Task: estimate the LAK on r2SCAN geometries result for an In atom (neighbours O at 2.07, 2.16, 2.18, 2.23 and 2.27 Å; nearest metal In at 3.19 Å; 2.17 Å from the defect) at an O vacancy (charge +1; the missing O was bonded to 4 In; nearest metals In at 2.2 Å, In at 2.2 Å, In at 2.3 Å, In at 2.7 Å and In at 3.8 Å) in amorphous In-Ga-Zn oxide (In:Ga:Zn = 4:1:1) (remark: not checked against measurements; a learned potential made the glass; it may ionize in a larger cell; the isotropic part lacks core polarization; this form is never the stable one in HSE06).
Answer: isotropic ¹¹⁵In hyperfine coupling 683 MHz, principal ¹¹⁵In hyperfine value (smallest in size) 662 MHz, principal ¹¹⁵In hyperfine value (middle in size) 663 MHz and principal ¹¹⁵In hyperfine value (largest in size) 724 MHz

Q: What does r²SCAN give for Pd on Hf's site in monoclinic HfO2 [P21/c] (net spin 1 μB at charge -1 and 0 μB at charge -2, in a metastable form at charge -1) (remark: a lower electronic state was found; such values missed their lab check)?
A: The emission width at 0 K (electron capture at charge -1) is 0.51 eV.

Task: estimate the r2SCAN+rVV10 result for Si(100)-(2×1), with one H on each dimer atom, after replacing 6.8 H per nm² by Br (1.18 nm² cell).
Answer: mean Bader charge (added Br bonded to 1 Si) -0.68 e and mean Br-Si bond length (added Br bonded to 1 Si) 2.221 Å

Task: estimate the DD-RSH-CAM result for an iron dopant on a silicon site (Fe_{Si}) in β-silicon carbide (remark: less sure for a partly filled d or f shell; a charge may not be stable; this method missed its lab check).
Answer: transition level above valence band (+2/+1) 0.02 eV and transition level below conduction band (+2/+1) 2.43 eV

Task: estimate the HSE06 on r2SCAN geometries result for a Zn atom (bonded to 4 O at 1.90 to 2.01 Å) in amorphous InGaZnO4 (defect-free, quenched sample 8) (remark: such values missed their lab check; a learned potential made the glass).
Answer: quadrupole coupling C_Q of ⁶⁷Zn -13.3 MHz

Q: What does RPBE//rev-vdW-DF2 give for PF2O(ads) → PF2(ads) + O(ads) on the Rh(211) surface?
A: The activation barrier from the adsorbed reactant is 0.96 eV.

Task: estimate the transition-state theory on ωB97M-V//PBE0-D3(BJ) with Lindemann falloff result for the gas-phase reaction Cu(iPr-amd) → CuH + CH3CH(CH3)NC(CH3)NC(CH3)CH3 (iPr-amd: N,N'-diisopropylacetamidinate) (remark: this method missed its lab check on main-group rates; the saddle lies below the separated products).
Answer: log10 of the rate constant in s⁻¹ (300 °C, in 100 Pa of N2) 5.8

Q: What does LAK on r2SCAN geometries give for R3m-phase InGaZnO4 doped on the Zn site at Ge/(Ge + Zn) = 11.1 at.% (1.4×10²¹ Ge atoms/cm³) (crystal with Ga and Zn in separate layers, periodic array of neutral dopants, at the undoped r2SCAN lattice, no spin-orbit coupling) (remark: the same calculation in HSE06 missed its lab check)?
A: The optical effective mass along c (undoped host with as many electrons in rigid bands) is 0.957 m_e and the optical effective mass perpendicular to c (undoped host with as many electrons in rigid bands) is 0.535 m_e.

Q: What does RPBE//rev-vdW-DF2 give for the reaction SiH2I* → SiHI* + H* on Si-terminated Mo3Si(110) (remark: not checked against measurements)?
A: The reaction energy (each species adsorbed separately) is 0.08 eV.

Task: estimate the r²SCAN result for one H trapped in an O vacancy in amorphous In2O3 (charge +1, with H bonded to In at 1.91 Å, In at 2.06 Å, In at 2.36 Å, and 2.76 Å from the nearest O) (remark: a learned potential made the glass; this method's wavenumbers just missed their lab check).
Answer: highest harmonic wavenumber of H 1394 cm-1 and Bader charge of H -0.50 e

Q: What does LC-ωPBE-D3(BJ)/SMD//B3LYP-D4 with no outer waters give for the aqueous conversion of [Ba(HPO4)(H2O)8] (capped square antiprismatic, singlet, ligand bound by 1 phosphoryl O, protonated at phosphoryl O) to [Ba(HPO4)(H2O)6] (dodecahedral, singlet, ligand bound by 1 phosphoryl O and 1 phosphoryl OH, protonated at coordinated phosphoryl O) (balanced by liquid water; ligand, in any protonation state: phosphate) (remark: not checked against measurements)?
A: The standard Gibbs energy change at 25 °C is 1.6 kJ/mol.

Task: estimate the transition-state theory on r2SCAN+rVV10 result for the reaction Ti-O + H2O → Ti-OH + H-O of one molecule with one Ti-O bond in amorphous SrTiO3 network (at one 1.96 Å bond picked for a low product, with the attacked Ti bonded to 5 O, and the leaving O to 2 Ti and 1 Sr at angles of 103° and 121° to the bond) (remark: not checked against measurements; a learned potential made the glass; other bonds change too; the attacked bond doesn't fully break; no tunnelling or back reaction).
Answer: log10 of the prefactor in s⁻¹ (including the zero-point term, 25 °C) 14.8, log10 of the prefactor in s⁻¹ (including the zero-point term, 400 °C) 13.8 and log10 of the prefactor in s⁻¹ (including the zero-point term, 900 °C) 13.5

Q: What does r²SCAN give for an O atom (bonded to 1 In, 1 Ga and 1 Zn; 3.57 Å from the defect) at interstitial H (charge -1; as H on metal; nearest metals Zn at 1.7 Å, Zn at 2.1 Å, Ga at 2.5 Å, In at 3.2 Å and Zn at 3.4 Å) in In-Ga-Zn oxide (amorphous, 1:3:2 metal atomic ratio) (remark: not checked against measurements; a learned potential made the glass; usually not the lowest form at this charge; without the cell's charged background, about 0.2 eV higher per unit of positive charge; with the core hole its sign may differ)?
A: The initial-state O 1s binding-energy shift (relative to its element's mean in the defect-free film) is -0.21 eV and the initial-state O 1s binding-energy shift (relative to the same atom without the defect) is 0.07 eV.

Task: estimate the r2SCAN+rVV10 result for MoO2Cl2 adsorbed on a full inhibitor layer of pyridine (bound by pyridine → C5H4N* + ½ H2; 4.7 per nm²), less one molecule per cell, on W (110), bare (1.48 nm² cell) (remark: it binds more strongly between the inhibitors; the adsorbed precursor has a lower state, perhaps behind a barrier; the inhibitors move aside, over an unknown barrier).
Answer: shortest distance from the molecule's Cl to the surface's W 2.45 Å, shortest distance from the molecule's Mo to an inhibitor's N 2.13 Å, height of the precursor's Mo above the undisturbed layer's top heavy atom -0.5 Å and net Bader charge of the adsorbed molecule -0.45 e

Task: estimate the B2GP-PLYP-D3(BJ)//ωB97X-D3(BJ) result for the TaF2 + OH dissociation channel of the isolated TaF2(OH) molecule (remark: not checked against measurements; a ground state's spin is unsure).
Answer: bond dissociation energy at 0 K 5.64 eV

Task: estimate the B3LYP-D4/C-PCM with 12 explicit outer waters result for [Bi(C2H5NO2)(OH)(H2O)3]²⁺(aq) (pentagonal pyramidal, singlet, ligand bound by 2 carboxyl O, protonated at amine N; ligand, in any protonation state: glycinate).
Answer: mean bond length from Bi to the ligand's carboxyl O 2.611 Å, mean bond length from Bi to hydroxide 2.147 Å, mean bond length from Bi to water 2.440 Å, number of hydrogen bonds donated to the outer waters 10 and number of hydrogen bonds accepted from the outer waters 4

Q: What does CCSD(T)//ωB97X-D3(BJ) give for the PtCl2 + CO dissociation channel of the isolated PtCl2(CO) molecule (remark: not checked against measurements)?
A: The bond dissociation energy at 0 K is 1.57 eV.

Q: What does r2SCAN+rVV10 give for a 5-layer stack of H-MoTe2 in AbA BcB CaC AbA BcB stacking (sites lettered from the bottom, anions in capitals) (remark: not checked against measurements)?
A: The valence band maximum relative to the vacuum above (at Γ) is -5.061 eV, the share of the valence band maximum on layer 1 from the bottom is 0.00 %, the share of the valence band maximum on layer 2 from the bottom is 3 %, the share of the valence band maximum on layer 3 from the bottom is 21 %, the share of the valence band maximum on layer 4 from the bottom is 52 % and the share of the valence band maximum on layer 5 from the bottom is 23 %.

Task: estimate the scalar-relativistic r2SCAN result for an isolated neutral Li–V atom pair (lowest electronic state found).
Answer: energy of the next electron configuration found above the lowest (1.8 Å apart) 0.02 eV, energy of the next electron configuration found above the lowest (2 Å apart) 0.23 eV and energy of the next electron configuration found above the lowest (2.2 Å apart) 0.39 eV

Q: What does rev-vdW-DF2 give for cyclo[CH(SiCl)CHCHCHCH]* → cyclo[CH(Si)CHCHCHCH]* + Cl* on the Si-terminated (111) surface of NiSi2 (remark: not checked against measurements)?
A: The reaction energy (each species adsorbed separately) is -0.05 eV.

Q: What does B2GP-PLYP-D3(BJ)//ωB97X-D3(BJ) give for the gas-phase dissociative ionization e⁻ + Ni(CO)3(NMe3) → Ni(CO)2(NMe3) + CO⁺ + 2 e⁻ (remark: not checked against measurements)?
A: The thermochemical threshold energy at 0 K is 15.61 eV.

Task: estimate the CCSD(T)//PBE0-D3(BJ) result for the gas-phase reaction Al(N(CH3)2)2(MeCp) → AlH(N(CH3)2)(MeCp) + CH3NCH2 (remark: not checked against measurements).
Answer: reaction enthalpy at 298 K 142.9 kJ/mol

Q: What does r2SCAN+rVV10 give for antipolar orthorhombic (Pbca) Hf0.5Zr0.5O2 with Sc on 6.25% of the cation sites and compensating vacancies on 1.56% of the O sites (clamped to the polar phase's (111) plane at +1% biaxial strain, in its own lowest orientation, one quasi-random Hf15Zr15Sc2O63 cell)?
A: The volume per cation site is 33.74 Å³ and the mean in-plane stress (positive if tensile) is 4.3 GPa.

Q: What does RPBE//rev-vdW-DF2 give for CF3C(O)O(ads) → CF2C(O)O(ads) + F(ads) on the Ir(111) surface (remark: the barrier may be too low, as DFT didn't follow the whole path)?
A: The activation barrier from the adsorbed reactant is 1.77 eV.

Q: What does r2SCAN + Boltzmann transport give for Al-terminated C2/m CuAl(001) with one adsorbed C atom per cell (cut with its top layer 0.22 Å above the next (Al) layer, termination variant 1, 146 Å² surface cell, cell with β = 125°) (remark: this method missed its lab check on pure metals; the bare face reconstructs in this cell)?
A: The diffuseness 1 - p of electron scattering (share of drift momentum lost, 0 if specular) is 0.703, the added resistivity times thickness per surface of a thick film (averaged over current directions) is 16.48 μΩ cm nm, the added resistivity times thickness per surface of a thick film (current along [010]) is 12.73 μΩ cm nm, the added resistivity times thickness per surface of a thick film (current along [100]) is 20.22 μΩ cm nm, the diffuse-scattering cross-section per defect is 19.7 Å² and the rise in resistivity times thickness over the clean surface's, scaled to one defect per nm² is 4.62 μΩ cm nm.

Q: What does r²SCAN give for GaN [P63mc] (wurtzite structure, under a constant hydrostatic tension of 2 GPa, in tension along [2-1-10], other stresses relaxed, stress and strain counted from the hydrostatic state)?
A: The transverse strain (along [0001], at 15% tensile strain) is -2.5 %, the transverse strain (along [0001], at 17.5% tensile strain) is -2.9 %, the transverse strain (along [0001], at 20% tensile strain) is -3.3 %, the transverse strain (along [0001], at 22.5% tensile strain) is -3.7 %, the transverse strain (along [0001], at 25% tensile strain) is -4.1 % and the transverse strain (along [0001], at 27.5% tensile strain) is -4.6 %.

Task: estimate the PBEsol ΔSCF on r2SCAN+rVV10 geometries result for a C atom (in C2H6Al; bonded to 3 H and Al, and to Mo of the surface) of the adsorbed product of the step AlMe3 → AlMe2* + Me* on bare (110)-oriented molybdenum surface (coverage 0.89 per nm²) (remark: its lab check passed, but had no case like this; the product may have lower forms).
Answer: core-level C 1s binding energy (from the Fermi level, calibrated to one measured line) 283.55 eV

Task: estimate the LAK on r2SCAN geometries result for a Zn atom (neighbours O at 2.04, 2.09, 2.11, 2.12 and 2.17 Å; H at 1.75 Å; nearest metal In at 3.00 Å; 1.75 Å from the defect) at interstitial H (charge 0; as H on metal; nearest metals Zn at 1.7 Å, Zn at 2.3 Å, In at 2.7 Å, Ga at 2.7 Å and Zn at 3.0 Å) in In-Ga-Zn oxide (amorphous, 1:1:2 metal atomic ratio) (remark: a learned potential made the glass; this form is never the stable one in HSE06).
Answer: net s spin on the atom (in its PAW sphere) -0.008 electrons, net p spin on the atom (in its PAW sphere) 0.007 electrons and net d spin on the atom (in its PAW sphere) 0.066 electrons

Q: What does HSE06 give for a copper dopant on a zirconium site (Cu_{Zr}) in monoclinic zirconium oxide [P21/c] (charge +2, spin 3/2, about C1 symmetry, nucleus: O with 3 Zr at 2.08 to 2.18 Å and 1 O at 2.28 Å, 4.97 Å from the atom with the most spin) (remark: a lower, rearranged state exists; the ground state is unsure)?
A: The principal ¹⁷O hyperfine value (smallest in size) is -2.10 MHz, the principal ¹⁷O hyperfine value (middle in size) is -2.46 MHz, the principal ¹⁷O hyperfine value (largest in size) is -44.1 MHz and the core-polarization part of the isotropic ¹⁷O hyperfine coupling is 11.9 MHz.

Q: What does r2SCAN on PBEsol geometries give for vacancies created by randomly removing N atoms in hexagonal tantalum mononitride [P-6m2] (11.8 per 100 lattice sites, or 24% of the N sites)?
A: The rough share of the projected density of states at the Fermi level (on Ta) is 93 % and the rough share of the projected density of states at the Fermi level (on N) is 7 %.

Task: estimate the HSE06 result for an O vacancy near the interface of monoclinic-phase HfO2(001) on an amorphous SiO2 layer (6.2 Å into the amorphous SiO2 from interface 1, at a site bonded to 2 Si) (remark: one site in one model; shallow levels aren't counted; includes a wider rearrangement of the stack).
Answer: stable charge with the Fermi level at the VBM of monoclinic HfO2 2 e and stable charge with the Fermi level at the CBM of monoclinic HfO2 0.00 e

Task: estimate the HSE06 result for t-phase ZrO2 (P42/nmc) with 3.12% Zn (cation-site basis) and 1.56% compensating O vacancies (O-site basis) (stress-free, one quasi-random Zr31ZnO63 cell) (remark: not checked against measurements).
Answer: mean optical permittivity 4.69